First-principles data

Within r2SCAN+U, cubic calcium copper nickel oxide CaCu3Ni4O12 (Im-3) is found to have a d ln M/d ln V of 2.49 and a bulk modulus of 192 GPa.

monoclinic C16H6O8Pb2 (C2/m) was studied in r2SCAN+rVV10 shifted to the HSE06 gap, where its real part of the refractive index at 589 nm with the electric field 9° off the a axis equals 1.74, its refractive index along the b axis at 589 nm equals 2.19 and its RI at 589 nm (close to the ab-plane normal) equals 2.31.